Calculated properties

[r²SCAN + SOC] Sr2SnS4 (Ama2), holes: maximum power factor divided by relaxation time at room temperature = 13 ×10¹⁰ W/(m K² s), maximum power factor divided by relaxation time at 600 K = 18 ×10¹⁰ W/(m K² s), maximum power factor divided by relaxation time at 900 K = 20 ×10¹⁰ W/(m K² s)
[HSE] Ga7Te10 (R32, rhombohedral), holes: thermoelectric power at room temperature and a carrier density of 1e+18 cm⁻³ = 630 uV/K, thermoelectric power at room temperature and a carrier density of 1e+19 cm⁻³ = 431 uV/K, thermoelectric power at room temperature and a carrier density of 1e+20 cm⁻³ = 231 uV/K, thermoelectric power at room temperature and a carrier density of 1e+21 cm⁻³ = 5 uV/K